Computed values

* Nb2 Si2 Ti1 (space group P4/mbm): PET-MAD-S 1.6 (machine-learned potential) shear modulus (VRH average) 111.6 GPa, polycrystalline Young's modulus (Hill) 271.4 GPa, elastic tensor component C$_{11}$ 305.9 GPa, elastic tensor component C$_{12}$ 86.44 GPa, elastic tensor component C$_{13}$ 90.19 GPa, elastic tensor component C$_{33}$ 288.5 GPa